| compound | symmetry | theory | frequency of the lowest Γ-point optical mode (negative values denote imaginary frequencies) [cm-1] |
|---|---|---|---|
| Ga3Al3P5As | P3m1 | GFN1-xTB (tight binding) | 42.62 |